ordered MgAs0.5Sb1.5 in Cmc21
functional: DFT-PBEsol
reflectance at 589 nm: 38.85 %
refractive index at 589 nm: 3.699
extinction coefficient at 589 nm: 1.454
refractive index at 193 nm: 0.914
extinction coefficient at 193 nm: 2.272

Zr2TiGe2 in P4/mbm, neutral Ti monovacancy, 30-atom cell, μ_i = μ_i(pure element)
functional: mBEEF
remark: doubtful: it includes the strain energy of another functional's geometry
formation energy: 2.49 eV

Ra2LuMoO6(110) in Fm-3m, 5.9 Å thick layer
functional: DFT-PBEsol
density of states within about 0.2 eV of the Fermi level: 0.542 states/eV per atom

MgLaRhSi2 in I-4m2, (100) surface, 10.3 Å film
functional: DFT-r2SCAN
surface energy: 1.47 J/m²